First-principles data

At the r2SCAN meta-GGA level, LaAuSb₂ (space group P4/nmm) shows an elastic stiffness coefficient c11 of 117 GPa, an elastic stiffness coefficient c12 of 46.8 GPa, an elastic stiffness coefficient c13 of 49.7 GPa and an elastic stiffness coefficient c33 of 92.6 GPa.

Measurements on Rb (Im-3m) find a C11 of 3 GPa (bcc, 298 K), a C12 of 2.45 GPa (single crystal, 298 K) and a C44 of 1.71 GPa (cubic, single crystal, 170 K). According to vdW-DF3-opt2, rubidium (Rb) (space group Im-3m) (remark: from a calculation that gave no moduli) has an elastic stiffness coefficient c11 of 3.5 GPa, an elastic stiffness coefficient c12 of 3.0 GPa, an elastic stiffness coefficient c13 of 3.0 GPa, an elastic stiffness coefficient c33 of 3.5 GPa, an elastic stiffness coefficient c44 of 2.2 GPa and an elastic stiffness coefficient c66 of 2.2 GPa.